{"compound": "GeSi2C3", "space_group": "P63mc", "system": "-2.4% biaxial strain in the (11-20) plane", "method": "GFN1-xTB (tight binding)", "average volume per atom [Å^3/atom]": 11}